Formula  Case  Theory  Remark  Optical effective mass of the undoped host at the same hole concentration in the rigid-band approximation [m_0]  Unscreened plasma energy E_p for an equal density of holes in the frozen band structure of the undoped crystal [eV]
B-substituted SiGe (F-43m, 0.926% B occupancy on the Si site, 2.2×10²⁰ cm⁻³)  ordered alloy, periodic array of neutral dopants, at the undoped r2SCAN lattice, no spin-orbit coupling  r²SCAN  the same calculation in HSE06 missed its lab check  0.288  1.02
In-substituted Si3Ge (P-4m2, 2.08% of Ge atoms replaced, dopant density 2.5×10²⁰ cm⁻³)  ordered alloy, periodic array of neutral dopants, at the undoped r2SCAN lattice, no spin-orbit coupling  r²SCAN  the same calculation in HSE06 missed its lab check  0.317  1.05